Computed values

compound & space group & system & functional & remark & result \\
\hline
AuAsO4 & I-4 & (100) surface, 15.1 Å film & LDA & - & conduction band minimum below the vacuum level 6.44 eV \\
BiSbSeTe$_{2}$ & Cm, monoclinic & isolated sheet, 2-layer & r2SCAN+D3(BJ) & doubtful & ionisation energy 5.06 eV \\
Co$_{6}$Ga$_{5}$Ge & Cmmm, orthorhombic & neutral Ga vacancy (VGa) (site 1 of 3), supercell size: 36 atoms & LDA & - & N(E) within ~0.4 eV of E$_{F}$ 0.660 states/eV per atom \\
Co$_{3}$AlSi$_{5}$ & C2/c, monoclinic & - & r2SCAN & - & volume 12.9 Å^3/atom \\
Sn4Ge4TeSSe6 & Pm & - & r2SCAN & doubtful: the gap is so narrow that the bands may be inverted & harmonic mean of the directional hole effective masses 0.187 mₑ \\
monoclinic RbLi2AcBiSb & C2/m, monoclinic & - & PBEsol & - & E$_{f}$ -0.74 eV atom⁻¹ \\
HgGeSe & Pmn21 & (110) surface, 16.6 Å film & HSE06 & - & calculated lowest direct bandgap 0.990 eV \\
CaFe$_{2}$SiP & I4mm, tetragonal & neutral Si antisite on the Fe site (SiFe), 25-atom supercell, elemental reference states & r2SCAN+rVV10 & - & formation enthalpy 1.14 eV \\